First-principles data

PET-OMat-S (machine-learned potential) predicts that Sr4Pd2LiCuAs4 [Imm2] has a speed of sound (shear waves, polycrystal) of 2.265 km s⁻¹ and a θ_D from elastic constants of 261.1 K.

optB88-vdW gives the (1 0 0) surface plane of CrB-type BNb (6.6-Å-thick slab) a workfunction of 4.3 eV. As measured, BNb (Cmcm) has a work function of 3.61 eV (298 K).

r2SCAN+SOC predicts that the (1 0 0) surface plane of Co2Ga2Sr [I4/mmm, tetragonal] (4.1-Å-thick slab) has a workfunction of 3.3 eV.

r²SCAN gives Ni substituting for Pd in SrMg4Pd2 [P42/mnm] (1 in 8) a density of states within about 0.4 eV of the Fermi energy of 0.411 states/eV per atom.

HSE12s predicts that the (11-20) surface plane of AgAs2AuCa2 [P-6m2, hexagonal] (6.6-Å-thick slab) has a calculated band gap of 0.6 eV.

MACE-MPA-0 (machine-learned potential) gives BiCaMnO6Sr [Cm, monoclinic] a highest Γ-point phonon frequency of the simulation cell of 450.5 cm⁻¹ and an enthalpy of mixing ΔH_mix from the C2/m end members Ca2MnBiO6 and Sr2MnBiO6 of 7.797 meV per atom.

PET-OMat-S (machine-learned potential) gives a Gd dopant on an Y site in hexagonal Si2Y (1 of 8 replaced) a ΔE_sub of -0.2 eV.

HSE gives the (1 0 0) surface plane of Fr2NbRbTe4 [I-42m, tetragonal] (13.8-Å-thick slab) (remark: doubtful: the cells may differ in a second way, such as a distortion that only some of them made, so their differences needn't come from the stated change) a surface energy of 0.1 J m-2.

r²SCAN predicts that Ba3O2Sn2Sr3 [R-3m, rhombohedral] has a cell volume per atom of 30 Å^3/atom.

HSE predicts that the (10-10) surface plane of AuCu2Mg3Y3 [P-62m, hexagonal] (12.8-Å-thick slab) has a workfunction of 3.1 eV.

GGA-PBEsol gives the (0 1 0) surface plane of Pb4SSeTe2 [Cm, monoclinic] (8.8-Å-thick slab) an ionization potential of 4.7 eV.

GGA-PBEsol predicts that the (11-20) surface plane of F2TlV [R-3m, rhombohedral] (8.2-Å-thick slab) (remark: doubtful) has a density of states within about 0.2 eV of the Fermi energy of 0.385 states/eV per atom.